AM05 run on GaNaK₂I₄ (P2/m), neutral I vacancy defect (next to 2 Ga, 3 K and 1 Na), 32-atom host supercell finished: cell spin magnetic moment = 1 Bohr magnetons, maximum atom-resolved spin moment = 0.132 Bohr magnetons
BEEF-vdW run on UO₂F₂, S atom occupying a F lattice site in a sheet, site fraction 1/14 finished: cell spin magnetic moment = 1 Bohr magnetons, maximum atom-resolved spin moment = 0.505 Bohr magnetons
v2-sregTM run on Sr2CuO2At (R-3m), Co substituting for Cu, 1 in 4 finished: cell spin magnetic moment = 2.001 Bohr magnetons, maximum atom-resolved spin moment = 1.846 Bohr magnetons
MS-PBEl run on Al₂Ga₂NP₃ (P1), neutral P vacancy defect (site 2 of 3), 32-atom host supercell (remark: doubtful: the moment doesn't fit the electron count, so bands are partly filled on this k-mesh) finished: cell spin magnetic moment = 0.778 Bohr magnetons, maximum atom-resolved spin moment = 0.091 Bohr magnetons
PBEsol run on double perovskite MgBa₂TeO₆, Ta atom occupying a Te lattice site, site fraction 1/4 (remark: doubtful) finished: cell spin magnetic moment = 0.290 Bohr magnetons, maximum atom-resolved spin moment = 0.025 Bohr magnetons
WC run on sphalerite ZnTe, Sc atom occupying a Zn lattice site, site fraction 1/16 (remark: doubtful: the moment doesn't fit the electron count, so bands are partly filled on this k-mesh) finished: cell spin magnetic moment = 0.750 Bohr magnetons, maximum atom-resolved spin moment = 0.596 Bohr magnetons
r2SCAN run on CsFeI4 (P21/c), Se substituting for I (site 4 of 4), 1 in 16 (remark: not the ground state) finished: cell spin magnetic moment = 19 Bohr magnetons, maximum atom-resolved spin moment = 3.775 Bohr magnetons
HSE06 run on CuBa₂Ge₂O₇ (P4̄2₁m), F atom occupying an O lattice site (next to 2 Ge), site fraction 1/28 finished: cell spin magnetic moment = 3 Bohr magnetons
r²SCAN+D4 run on Ga₃InSb₄ (Pm), neutral antisite Sb on the Ga sublattice (site 1 of 3), 32-atom host supercell finished: cell spin magnetic moment = 0.000 Bohr magnetons, maximum atom-resolved spin moment = 0.000 Bohr magnetons
TM run on Sn₂Cd₂Rb₃Cs (Pm), neutral Sn vacancy defect (8-fold site), 32-atom host supercell (remark: doubtful) finished: cell spin magnetic moment = 0.283 Bohr magnetons, maximum atom-resolved spin moment = 0.013 Bohr magnetons
r2SCAN run on FeRaLiF₆ (P312), neutral interstitial Cu, 27-atom host supercell finished: cell spin magnetic moment = 14 Bohr magnetons, maximum atom-resolved spin moment = 3.968 Bohr magnetons
MGGAC run on TiCaP₂O₈ (C2/m), neutral P interstitial, 36-atom host supercell finished: cell spin magnetic moment = 1 Bohr magnetons, maximum atom-resolved spin moment = 0.868 Bohr magnetons
r2SCAN run on Nb₂Cu₃O₈ (P1̄), Ti atom occupying a Nb lattice site, site fraction 1/4 (remark: not the ground state) finished: cell spin magnetic moment = 5 Bohr magnetons, maximum atom-resolved spin moment = 0.672 Bohr magnetons
PBEsol run on FeRu₄Hf₃ (P4/mmm), neutral Hf vacancy defect (8-fold site), 32-atom host supercell (remark: doubtful) finished: cell spin magnetic moment = 16.32 Bohr magnetons
rVV10 run on Bi₃Te₂Se (P3̄m1), Mo atom occupying a Bi lattice site (site 2 of 3), site fraction 1/18 finished: cell spin magnetic moment = 3 Bohr magnetons, maximum atom-resolved spin moment = 2.250 Bohr magnetons
PBEsol run on tetragonal HfSrO₃, Rb atom occupying a Sr lattice site, site fraction 1/8 (remark: doubtful) finished: cell spin magnetic moment = 0.162 Bohr magnetons, maximum atom-resolved spin moment = 0.010 Bohr magnetons
r2SCAN run on TlCr5S8 (C2/m), neutral S vacancy (site 2 of 4), 28-atom cell (remark: not the ground state) finished: cell spin magnetic moment = 32 Bohr magnetons, maximum atom-resolved spin moment = 3.316 Bohr magnetons
HSEsol run on BiUTe (P4/nmm), neutral interstitial H, 24-atom host supercell finished: cell spin magnetic moment = 21.77 Bohr magnetons, maximum atom-resolved spin moment = 2.706 Bohr magnetons
r²SCAN+rVV10 run on ZrVO4 (C2/m), neutral O vacancy (site 1 of 4), 36-atom cell finished: cell spin magnetic moment = 8 Bohr magnetons, maximum atom-resolved spin moment = 1.488 Bohr magnetons
LDA run on Ga₆InP₄As₃ (Cm), neutral P vacancy defect (site 2 of 4), 42-atom host supercell (remark: doubtful) finished: cell spin magnetic moment = 0.000 Bohr magnetons, maximum atom-resolved spin moment = 0.000 Bohr magnetons
HSE06 run on Bi₂Au₃KRb₂ (R3̄m), Te atom occupying a Bi lattice site, site fraction 1/8 (remark: doubtful) finished: cell spin magnetic moment = 0.250 Bohr magnetons, maximum atom-resolved spin moment = 0.028 Bohr magnetons
PBEsol+SOC run on InCu₄Gd (F4̄3m), Hf atom occupying a Gd lattice site, site fraction 1/4 (remark: doubtful) finished: cell spin magnetic moment = 21.05 Bohr magnetons, maximum atom-resolved spin moment = 6.756 Bohr magnetons, max. abs. orbital moment on a single atom = 0.047 Bohr magnetons
MS0 run on AgBC₄N₄ (P4̄3m), Pt atom occupying a B lattice site, site fraction 1/4 finished: cell spin magnetic moment = 1 Bohr magnetons, maximum atom-resolved spin moment = 0.150 Bohr magnetons
MS-PBEl run on pyrite-type SiN₂, Nb atom occupying a Si lattice site, site fraction 1/16 finished: cell spin magnetic moment = 0.999 Bohr magnetons, maximum atom-resolved spin moment = 0.760 Bohr magnetons
PBEsol run on TiAg₂Li₂S₄ (I4̄2m), vanadium atom occupying a Ti lattice site, site fraction 1/4 finished: cell spin magnetic moment = 1 Bohr magnetons, maximum atom-resolved spin moment = 0.855 Bohr magnetons
PBEsol run on BiCdCsBr₆ (P312), Al atom occupying a Cd lattice site, site fraction 1/6 (remark: doubtful: the moment doesn't fit the electron count, so bands are partly filled on this k-mesh) finished: cell spin magnetic moment = 0.500 Bohr magnetons, maximum atom-resolved spin moment = 0.067 Bohr magnetons
PBEsol run on TiMg₂O₄ (Pbam), neutral antisite Mg on the Ti sublattice, 28-atom host supercell (remark: doubtful: the moment doesn't fit the electron count, so bands are partly filled on this k-mesh) finished: cell spin magnetic moment = 1.549 Bohr magnetons, maximum atom-resolved spin moment = 0.172 Bohr magnetons
PBEsol run on Zn₃HgCd₂Se₆ (P3m1), Sb atom occupying a Cd lattice site (site 2 of 2), 25% Sb doping (remark: doubtful) finished: cell spin magnetic moment = 0.280 Bohr magnetons, maximum atom-resolved spin moment = 0.069 Bohr magnetons
HSE06 run on γ-InSe (R3m), Ni atom occupying an In lattice site (site 2 of 2), site fraction 1/14 (remark: doubtful) finished: cell spin magnetic moment = 3 Bohr magnetons
r2SCAN run on NiFr₂O₂ (I4/mmm), F atom occupying an O lattice site, site fraction 1/10 finished: cell spin magnetic moment = 9 Bohr magnetons, maximum atom-resolved spin moment = 1.302 Bohr magnetons
r2SCAN run on GaIn₅P₄As₂ (P3m1), neutral As interstitial, 36-atom host supercell (remark: doubtful) finished: cell spin magnetic moment = 0.333 Bohr magnetons, maximum atom-resolved spin moment = 0.057 Bohr magnetons
r2SCAN run on alpha-V₂O₅, Mn atom occupying a vanadium lattice site, 6.25% Mn doping finished: cell spin magnetic moment = 2 Bohr magnetons, maximum atom-resolved spin moment = 1.611 Bohr magnetons